Simulation summary

compound  space group  system  method  remark  result
a-InGaZnO (In:Ga:Zn = 5:1:3)  -  O atom (neighbours Zn at 2.01 Å (which has 4 O), In at 2.11 Å (5 O), In at 2.17 Å (7 O), In at 2.30 Å (6 O); 2.51 Å from the defect) at an O vacancy (charge +2; the missing O was bonded to 2 In and 1 Zn; nearest metals Zn at 2.0 Å, In at 2.4 Å, In at 2.5 Å, In at 3.4 Å and In at 3.5 Å)  r2SCAN  such values missed their lab check; a learned potential made the glass; the sign means little, as η is near 1  ¹⁷O quadrupole coupling C_Q (eQV_zz/h) 2.19 MHz; η (EFG) 0.91
Ge(100)-(2×1) with two H per dimer, one on each dimer atom  -  SnCl4 adsorbed, 1.28 nm² cell  transition-state theory on rev-vdW-DF2//r2SCAN+rVV10  not checked against measurements  log10[k_des,mol (s⁻¹)] at 150 °C 12.9
a free-standing (011) film of 8 cation layers cut from polar orthorhombic (Pca21) ZrO2  -  polar axis c, with 2 × (OH⁻ added on the positive face and H⁺ added on the negative face) per 38 Å² cell  r2SCAN+rVV10  not checked against measurements  bulk-referenced out-of-plane strain between cation planes 7 and 8 (labeled from the face with positive bound polarization charge) -2.1 %
clean Ru(0001)  -  reaction [C6H17N2Si]* + HfCp(OMe)3 → OMe* + [C6H17N2Si]Hf(C5H5)(OMe)2* (HfCp(OMe)3 = (cyclopentadienyl)trimethoxohafnium) at a full inhibitor layer of bis(dimethylamino)dimethylsilane (bound by SiMe2(NMe2)2 → SiC6H17N2* + ½ H2; 1.9 per nm²), 1.57 nm² cell, gas at 10 Pa  transition-state theory on rev-vdW-DF2//r2SCAN+rVV10  not checked against measurements; from a constrained structure, not a true saddle; with estimated vibrations  log10(k/s⁻¹) from the adsorbed state at 250 °C -17.2
amorphous In-Ga oxide (In:Ga = 3:1)  -  O atom (neighbours Ga at 1.82 Å (which has 4 O), In at 2.08 Å (5 O), In at 2.13 Å (5 O); 2.39 Å from the defect) at an O vacancy (charge +2; the missing O was bonded to 4 In; nearest metals In at 2.4 Å, In at 2.5 Å, In at 2.6 Å, In at 3.1 Å and In at 3.2 Å)  r2SCAN  such values missed their lab check; a learned potential made the glass; includes a lasting rearrangement of the glass  ¹⁷O quadrupole coupling C_Q (eQV_zz/h) 4.99 MHz; η (EFG) 0.19
cobalt–barium neutral-atom pair in isolation  -  lowest electronic state found, head-on collision, by centre-of-mass energy  scalar-relativistic MP2  not checked against measurements; less sure, as one determinant describes the pair poorly  r_min(E = 1 eV) 2.144 Å
gaseous MoOCl(NMe2)  -  name: chloro(dimethylamido)oxomolybdenum  binary-encounter-Bethe (BEB) theory on Hartree-Fock orbitals with an ωB97M-V threshold  not checked against measurements; Hartree-Fock's electronic state may differ from DFT's; a ground state's spin is unsure  maximum total electron ionization cross section σ_max 15.7 Å²; energy of the electron-impact ionisation cross-section maximum 80 eV
clean NiAl(110)  -  surface Al atom (bonded to 8 Ni and 6 Al; 2.1 Å below the surface's top heavy atom; one of 8 alike)  RPBE ΔSCF on r2SCAN+rVV10 geometries  its lab check passed, but had no case like this  aluminum 2p3/2 core-electron binding energy shift (ΔCEBE) from the same level in the substrate -0.15 eV
surface reaction CH3CHC(a) → CH2CHC(a) + H(a) on the Si termination of TiSi(210) (unit cell axes b < c < a)  -  -  r2SCAN+rVV10//rev-vdW-DF2  not checked against measurements  ΔE_rxn (species adsorbed separately) 0.07 eV
baddeleyite-type hafnium(IV) oxide  -  (C_O–Li_i) defect complex, in its lowest form at each charge  DD-r2SCAN  not checked against measurements  relaxation volume in charge state -1 with the Fermi level at the valence band maximum 11.2 Å3; relaxation volume at charge -1, Fermi level at the bottom of the conduction band 10.0 Å3; strain derivative of the defect formation energy, dE_f/dε, for biaxial tension in the (001) plane, q = -1, EF at the VBM -159 meV/%; dE_f/dε (uniaxial stress ∥ [100], tensile ε > 0, q = -1, EF = E_VBM) -150 meV/%
amorphous HfO2 on an amorphous In2O3 substrate  -  Hf atom (bonded to 6 O at 1.96 to 2.47 Å; 3.4 Å from the defect's centre; 1.0 Å into the amorphous HfO2 from the interface) at an O vacancy with added NH (charge +2; 1.3 Å into the amorphous In2O3 from the interface) in a stack  HSE06 ΔSCF  atoms' shifts narrowly missed their lab check; one small model of the interface; includes a wider rearrangement of the stack; the frozen core made Hf's shifts 21% too large in test molecules  Hf 4f chemical shift relative to the same atom in the absence of the defect 0.24 eV
amorphous In-Ga-Zn oxide (In:Ga:Zn = 1:1:2)  -  Zn atom (bonded to 4 O; 3.97 Å from the defect) at an O vacancy (charge +2; the missing O was bonded to 2 In and 2 Zn; nearest metals Zn at 2.1 Å, In at 2.1 Å, In at 2.5 Å, Zn at 2.7 Å and Zn at 3.3 Å)  LAK on r2SCAN geometries  such values missed their lab check; a learned potential made the glass  zinc-67 quadrupolar coupling C_Q -18.9 MHz
epitaxial Pd strained to the in-plane lattice of Pt(110)  -  1 monolayer  r2SCAN+rVV10  the slab's magnetism may be an artefact  E_vac − EF 4.87 eV; d_min(first layer–Pt_sub) 2.69 Å; QTAIM (Bader) charge per atom of the first layer 0.08 e; abs(ms) per atom in the topmost layer, Hirshfeld partitioning 0.11 μ_B; d-band center (εd) of the topmost layer relative to EF -1.91 eV
gaseous FeO(OH)2  -  name: dihydroxooxoiron  r2SCAN-D4//ωB97X-D3(BJ)  not checked against measurements; the double hybrid and the other functionals disagree  adiabatic EA 2.09 eV
amorphous SiO2 with a methylated surface, used as a model of SiOCH, having 2.8 Si-CH3 and 1.4 OH per square nanometer  -  (dimethylamino)dimethyl(3,3,3-trifluoropropyl)silane adsorbed, 1.45 nm² cell, gas at 10 Pa  transition-state theory on r2SCAN+rVV10  not checked against measurements; one patch of a glass that a learned potential made; the slab may have a lower form  log10 θeq of the intact molecule at 250 °C, neglecting reactions -6.6
the reaction Rh(acac)3(g) + AlI3(g) + 12 H2(g) → RhAl(s) + 15/2 C2H4(g) + 6 H2O(g) + 3 HI(g)  -  acac: acetylacetonate  ωB97M-V with measured sublimation enthalpies and rev-vdW-DF2's formation energy of the solid  this method missed its lab check  ΔH(298 K) of reaction 0.65 eV
the reaction P(CH3)3* → P(CH3)2* + CH3* on Al-terminated θ-CuAl2(001)  -  -  RPBE//rev-vdW-DF2  not checked against measurements  ΔE_rxn (species adsorbed separately) -0.29 eV
single Zr adatom on the Zr(0001) surface  -  -  PBEsol  -  d_min(adatom–Zr) at the lowest-energy adsorption site 2.59 Å; Δz from the clean surface's topmost atom, at the most stable binding site 1.99 Å; adatom spin moment magnitude (Hirshfeld) at the preferred adsorption site 0.07 μ_B
cubic Al (aluminium)  No. 225  cleavage along a (111) plane doped with Ni at Al sites, 3.63 Ni per nm² or 1 per 4 primitive cells of the plane, neutral cell, cut between atomic planes 2.30 Å apart  r2SCAN  -  energy per unit area to pull the two half-crystals rigidly apart by 0.25 Å 0.184 J m⁻²; energy per unit area to pull the two half-crystals rigidly apart by 0.45 Å 0.478 J m⁻²; energy per unit area to pull the two half-crystals rigidly apart by 0.5 Å 0.557 J m⁻²; energy per unit area to pull the two half-crystals rigidly apart by 0.65 Å 0.793 J m⁻²; energy per unit area to pull the two half-crystals rigidly apart by 0.9 Å 1.140 J m⁻²; energy per unit area to pull the two half-crystals rigidly apart by 1.4 Å 1.601 J m⁻²
amorphous In-Ga oxide (In:Ga = 1:5)  -  Ga atom (bonded to 4 O; 3.42 Å from the defect) at interstitial H (charge -1; as H on metal; nearest metals Ga at 1.6 Å, Ga at 2.6 Å, Ga at 3.1 Å, Ga at 3.2 Å and Ga at 3.3 Å)  r2SCAN  not checked against measurements; a learned potential made the glass; usually not the lowest form at this charge; without the cell's charged background, about 0.2 eV higher per unit of positive charge; with the core hole its sign may differ  ΔEB(Ga 1s, initial state) with respect to the pristine-film Ga average -0.56 eV; Ga 1s BE shift (initial state only, same atom, defective minus pristine) -0.09 eV
a-Si3N4 with 4.3 NH2/nm² and 4.3 NH/nm²  -  reaction N-H* + MoCl5 → N-MoCl4* + HCl at a full inhibitor layer of HCOOH (bound by HCOOH + NH2* → CHO2* + NH3; 4.3 per nm²), less one molecule per cell,, 1.16 nm² cell  rev-vdW-DF2//r2SCAN+rVV10  not checked against measurements; its edge-sharing tetrahedra may be unusually reactive; one patch of a glass that a learned potential made; the slab has a lower form  ΔETS (vs. separated reactants) 0.17 eV; activation barrier relative to the adsorbed state 1.29 eV; transition-state destabilization by the inhibitor (positive if raised), inhibited minus uninhibited surface at their respective best sites 1.01 eV; final-state energy with products adsorbed, relative to reactants at infinite separation -1.06 eV; ΔE, separated reactants → separated products -0.69 eV
3C-carborundum  -  Ta_Si center, in its lowest form at each charge  HSE06  not checked against measurements  ΔEf (q = +1, EF = E_VBM) at a hydrostatic volume change ΔV/V0 = -1.5% 163 meV; ΔEf (q = +1, EF = E_VBM) at a hydrostatic volume change ΔV/V0 = +1.5% -157 meV; ΔE_form (-2% biaxial strain, (001) plane, q = +1, EF at VBM) 358 meV; ΔE_form (+2% biaxial strain, (001) plane, q = +1, EF at VBM) -141 meV; formation energy change ΔE_form at the VBM for defect charge +1 (uniaxial stress ∥ [110], -1% strain) 141 meV; formation energy change ΔE_form at the VBM for defect charge +1 (uniaxial stress ∥ [110], +1% strain) -38 meV
adsorbed CH3CH2CHC on Si-terminated NbSi2(10-12)  -  -  rev-vdW-DF2  -  total net Bader charge summed over the adsorbate atoms -1.39 e; adsorption-induced work function change at a coverage of one adsorbate per 1.53 nm² -0.33 eV; maximum harmonic vibrational wavenumber of the adsorbate 3012 cm^-1
MnCl2(s)  R-3m  etch reaction MnCl2(s) + 2 Hhfac(g) → Mn(hfac)2(g) + 2 HCl(g)  HSE06-D3(BJ)//r2SCAN+rVV10  only r2SCAN+rVV10 has a lab check's verdict  ΔE_overall per atom removed 2.03 eV